Simulation summary

Measurements on GaTeI (phase not stated) find a density of 4.75 g/cm³. Calculations on GaTeI (No. 61) with DFT-r2SCAN yield a mass density of 4.81 g cm⁻³, a decomposition energy ΔEd (compound minus competing phases) of -33 meV per atom and an atomisation energy per atom of 2.64 eV atom⁻¹.